Compound, Space group, Theory, Volume [Å³ per atom]
KCoBr3, #194, r2SCAN+rVV10, 27.8